Crystal & System & Functional & Remark & Average length of the stretching bonds [angstrom] & Cartesian spring constant between the bonded atoms along the internuclear axis [eV/Å²] & Participation of the named motion in the band [%] \\
\hline
α-cristobalite SiO2(101) with 4.9 single silanols per nm² & band of the Si-O stretch of O bonded to In and Si (one mode per cell) at the reacting site after the step In-O-H* + HfCl4 → In-O-HfCl3* + HCl (earlier: InMe3 binds at O-H and loses Me as CH4, then H2O replaces the grafted group's Me with OH, releasing CH4 (twice)), 1.6 nm² cell & r²SCAN+rVV10 & the product may have lower forms & 1.590 & 31.8 & 79 \\